DFT results

According to DFT (r2SCAN), a Zn atom (bonded to 4 O; 3.89 Å from the defect) at an O vacancy holding one H (charge -1; as H on metal; the missing O was bonded to 3 In; nearest metals In at 1.9 Å, In at 2.0 Å, In at 2.7 Å, Zn at 3.0 Å and Zn at 3.1 Å) in non-crystalline In-Zn oxide of metal composition In:Zn = 2:1 (remark: not checked against measurements; a learned potential made the glass; it may ionize in a larger cell; metals trap two of the electrons, and in HSE06 such forms are almost never as stable as charge +1; without the cell's charged background, about 0.2 eV higher per unit of positive charge; with the core hole its sign may differ) has an initial-state Zn 1s core-level shift (CLS) from the mean Zn binding energy in the defect-free film of -0.08 eV and a Zn 1s binding energy shift in the initial-state approximation, relative to the same atom without the defect of -0.01 eV.